Calculated properties

rock-salt magnesium oxide, silver interstitial / G0W0 from r²SCAN + r²SCAN relaxation energies (remark: a lower state may be missing; less sure for a partly filled d or f shell; the host's gap may be too narrow; not converged with the cell's size; not checked against measurements) / transition level above valence band (+1/0): 6.55 eV / transition level above valence band (0/-1): 7.30 eV
Au adsorbed on free-standing monolayer 1T-ZrS2 / dielectric-dependent range-separated hybrid r²SCAN (remark: depends on the cell's size; such values missed their lab check) / transition level above valence band (0/-1): 2.45 eV / transition level below conduction band (0/-1): 0.41 eV / transition level relative to the vacuum level (0/-1): -5.06 eV
isolated cobalt adatom on an unsupported 2H-MoSe2 monolayer / rev-vdW-DF2 (remark: such values missed their lab check) / transition level above valence band (+1/0): 0.25 eV / transition level below conduction band (+1/0): 1.24 eV / transition level relative to the vacuum level (+1/0): -5.28 eV / transition level above valence band (0/-1): 1.15 eV / transition level below conduction band (0/-1): 0.34 eV / transition level relative to the vacuum level (0/-1): -4.38 eV
diamond cubic silicon, substitutional nickel dopant, net spin 1 μB at charge +1 and 0 μB at charge 0 / HSE06 (remark: the spin is unsure) / transition level above valence band (+1/0): 0.12 eV / transition level below conduction band (+1/0): 1.02 eV; vs experiment: Si (Fd-3m): defect level above the valence band 0.17 eV (single crystal, for Ni, donor, substitutional, DLTS), defect level above the valence band 0.15 eV (for Ni, donor, substitutional, DLTS)
rhombohedral ordered PbZr0.5Ti0.5O3 (R3m), molybdenum interstitial / HSE06 (remark: a lower state may be missing; less sure for a partly filled d or f shell; an unsure finite-size correction; the host's gap is unsure; this method missed its lab check) / transition level above valence band (+6/+4): 1.58 eV / transition level below conduction band (+6/+4): 2.35 eV
wurtzite gallium nitride (P63mc), gallium monovacancy neighboring a fluorine substitutional on nitrogen, net spin 1 μB at charge +2 and 2 μB at charge +1 / DD-r²SCAN (remark: the spin is unsure; may be a broken-symmetry spin state) / transition level above valence band (+2/+1): 0.80 eV / transition level below conduction band (+2/+1): 2.89 eV
4H-silicon carbide, germanium substitutional on carbon, on the 2b site with 4 Si neighbours at a mean 1.88 Å / HSE06 (remark: the host's gap may be too narrow) / transition level above valence band (+1/0): 0.40 eV / transition level below conduction band (+1/0): 2.74 eV
ZrO2 (P42/nmc), Ni on Zr's site / r²SCAN with HSE06 band edges (remark: less sure for a partly filled d or f shell; the host's gap may be too narrow; this method missed its lab check) / transition level above valence band (-3/-4): 5.19 eV / transition level below conduction band (-3/-4): 0.52 eV